DFT results

formula  space group  system  functional  remark  isotropic ¹⁹⁹Hg hyperfine coupling a [MHz]  anisotropic ¹⁹⁹Hg hyperfine constant b (A∥ = a + 2b) [MHz]
quartz (O2Si)  P3221  mercury-for-silicon substitution, charge -1, spin 1/2, about C2 symmetry, nucleus: Hg with 4 O at 1.98 to 2.20 Å, part of the defect and with the most spin  HSE06  the isotropic part lacks core polarization  68.5  105
Ge  -  substitutional mercury dopant, at the measured lattice, charge -1, spin 1/2, about Cs symmetry, nucleus: Hg with 4 Ge at 2.50 to 2.59 Å, part of the defect, 2.59 Å from the atom with the most spin  PBEsol on HSE06 geometries  probably depends on the cell's size; sensitive to the k-mesh; the isotropic part lacks core polarization  -71.7  77.3